[ωB97M-V/C-PCM//B3LYP-D4] rupture of the Si–N bond of Si(NH2)2(OH)-N(SiH3)2 (a molecular model of silicon nitride) by the HF2⁻ anion together with the NH4⁺ cation in water, 1 M pre-complexed etchant, +3 explicit H2O, associative route, alternative to the lowest route found (remark: this method missed its lab check; ωB97M-V's Si-N barriers are far below those from measured etch rates): Gibbs free energy barrier at 25 °C (largest rise from the reactants or any preceding minimum) = 94.7 kJ/mol
[transition-state theory on r2SCAN+rVV10] Na2Si2O5 with an amorphous structure, reaction Na-O + NH3 → Na-NH2 + H-O of one molecule with one Na-O bond, one scissile bond of 2.27 Å picked for a low-energy TS, attacked Na centre bearing 4 O, departing O bearing 1 Si and 3 Na at 88°, 120° and 139° to the scissile bond (remark: not checked against measurements; a learned potential made the glass; other bonds change too; the search is unsure in glasses with a metal; rough, as the saddle's unstable mode wasn't resolved; includes a lasting rearrangement of the glass; a higher saddle may lie on the way; no tunnelling or back reaction): log10(r/s⁻¹) for the per-bond rate r at 400 °C and an equilibrium gas pressure of 1 bar = 2.1, log10(r/s⁻¹) for the per-bond rate r at 900 °C and an equilibrium gas pressure of 1 bar = 3.6
[r2SCAN] a-In-Ga-O (cation ratio In:Ga = 1:5), O atom (bonded to 1 In and 2 Ga; 3.45 Å from the defect) at an O vacancy holding one H (charge +1; as H on metal; the missing O was bonded to 1 In and 2 Ga; nearest metals Ga at 1.7 Å, Ga at 1.8 Å, In at 2.6 Å, Ga at 3.3 Å and In at 3.7 Å) (remark: not checked against measurements; a learned potential made the glass; without the cell's charged background, about 0.2 eV higher per unit of positive charge; with the core hole its sign may differ): initial-state ΔBE(O 1s) vs. the O mean in the defect-free film = -0.39 eV, initial-state O 1s core-level shift (CLS) from the same atom's binding energy in the pristine structure = -0.04 eV
[r2SCAN+rVV10] adsorbate-free Ge(001)-(2×1), reaction AsH3(g) → AsH2* + H* (dissociative adsorption; AsH2 goes to the Ge atom and H to the P atom) at the two atoms of one dimer (bare Ge and bare P), 2.56 nm² surface cell (remark: this method missed its lab check on barriers; the adsorbed state is at another site): barrier height referenced to the adsorbed state = 0.87 eV
[HSE06] ferroelectric orthorhombic HfO2, substitutional indium on the hafnium site, charge -2, spin 1/2, about C1 symmetry, nucleus: In with 5 O at 2.15 to 2.41 Å, part of the defect and with the most spin (remark: this charge is never the stable one; the electron may be partly the host's own; the isotropic part lacks core polarization): smallest-magnitude principal value of the ¹¹⁵In hyperfine tensor = 12727 MHz, A(¹¹⁵In) principal value (second largest in magnitude) = 12728 MHz, principal ¹¹⁵In hyperfine coupling constant of largest magnitude = 12792 MHz
[r2SCAN+rVV10] clean Ir(111), C atom (bonded to 3 H and C; one of 3 alike) of intact adsorbed dicobalt hexacarbonyl tert-butylacetylene, coverage 0.63 × 10¹⁴ cm⁻² (remark: partly dissociated, with a bond stretched by over 18%; at best metastable, as a reacted form is lower): distance from C to its nearest bonded H neighbour = 1.09 Å, C-H bond length (max) = 1.10 Å, C–C bond length = 1.53 Å, height h above the top non-H atom of the adsorbate-free slab = 3.2 Å
[r2SCAN] a-In-Ga-O (cation ratio In:Ga = 1:1), In atom (bonded to 5 O; 3.78 Å from the defect) at an O vacancy holding one H (charge +1; as H on metal; the missing O was bonded to 3 Ga; nearest metals Ga at 1.7 Å, Ga at 2.0 Å, Ga at 2.3 Å, Ga at 3.3 Å and In at 3.5 Å) (remark: such values missed their lab check, which had only other elements; a learned potential made the glass): ¹¹⁵In nuclear quadrupole coupling constant (C_Q) = -160 MHz, EFG asymmetry parameter η = 0.41
[r2SCAN+rVV10] O3 on GaAs(110) with full OH coverage of the top Ga atoms and full H coverage of the top As atoms (one per atom), 0.74 intact molecules per nm² (remark: not checked against measurements; the surface is metastable, as it has a lower form; at best metastable, as a reacted form is lower in r2SCAN+rVV10; a bond of the surface opens): adsorbate binding energy E_b (more negative = stronger binding) = -1.92 eV